Calculated properties

Calculations on Mg4TaPd15 [P4/mmm] with r2SCAN yield a plasma energy ħω_p of 3.69 eV, a √⟨v_F²⟩ of 3.40 ×10⁵ m/s, a product of electrical resistivity ρ and carrier mean free path λ of 15.0 ×10⁻¹⁶ Ω m², a smallest principal plasma frequency of 2.81 eV, a maximum plasma frequency of 4.06 eV and a product of resistivity and electron mean free path along the most favourable axis of 12.9 ×10⁻¹⁶ Ω m².
With r²SCAN shifted to the HSE06 gap, we obtain for Li4PbGeO6 [C2, #5] a photon energy at which the direct absorption coefficient reaches 1 μm⁻¹ of 4.14 eV, a theoretical energy difference ΔE (absorption onset minus band gap) of 0.32 eV, a photon energy at which the direct absorption coefficient reaches 10 μm⁻¹ of 4.59 eV, a direct contribution to the absorption coefficient at 589 nm of 0.00 per μm and an ideal solar cell efficiency η (thickness L = 0.5 μm, direct absorption) of 0.0 %.
With r2SCAN, we obtain for the strontium nickel gallium germanide Sr2Ni3GaGe4 [P-4m2, #115] a shear elastic modulus of 43.6 GPa, an elastic modulus of 112 GPa, a Poisson ratio of 0.29, a ρ of 6.62 g/cm^3, a hydrostatic bulk modulus of 89.5 GPa and a universal anisotropy index A^U of 0.20.
With r²SCAN shifted to the HSE06 gap, we obtain for Zn2GeSiN4 [I-42m, #121] a long-wavelength index of refraction of 2.19, a high-frequency dielectric constant ε_∞ of 4.78, a real part of the complex refractive index at 589 nm of 2.24, a long-wavelength birefringence of 0.010, an optical anisotropy Δn (589 nm) of 0.003 and a constringence of 28.
Calculations on the cesium dysprosium scandium telluride Cs3Dy2ScTe6 [C2/m, #12] with r²SCAN+rVV10 (remark: 4f levels left out) yield a theoretical VBM–CBM gap of 1.34 eV.
With r²SCAN+rVV10 shifted to the HSE06 gap, we obtain for the barium telluride Ba2Te3 [P-1, #2] a n(589 nm) at 39° from the a axis of 2.52, an index of refraction at 589 nm for light polarized 36° from the c-axis of 2.57 and a real part of the refractive index at 589 nm with the electric field 48° off the b axis of 7.02.
With r2SCAN, we obtain for the titanium antimonide Ti8Sb [I4/mmm, #139] a ρλ product along the least favorable axis of 16.5 ×10⁻¹⁶ Ω m².
With GW (G0W0@HSE06), we obtain for chalcopyrite ZnGeSb2 [I-42d, #122] a theoretical VBM–CBM gap of 0.67 eV.